{"formula": "Sr2Co2OSe2F2", "sg": "I4/mmm, #139", "case": "under 12 GPa", "xc": "r2SCAN", "remark": "without LO-TO splitting", "top optical phonon [cm-1]": 474}
{"formula": "SnSeTe", "sg": "P-3m1", "case": "+3% biaxial strain in the (0001) plane, other dimensions held", "xc": "LDA", "remark": "doubtful: it relaxed to a cell whose proportions differ from the given one's by over 8%; without LO-TO splitting", "top optical phonon [cm-1]": 194}
{"formula": "Co2B", "sg": "I4/mcm", "case": "+1.6% biaxial strain in the (001) plane", "xc": "PBEsol", "remark": "without LO-TO splitting", "top optical phonon [cm-1]": 499}
{"formula": "Cu2MnSiSe4", "sg": "I-42m, #121", "case": "+0.8% biaxial strain parallel to (001)", "xc": "HSE06", "remark": "without LO-TO splitting", "top optical phonon [cm-1]": 414}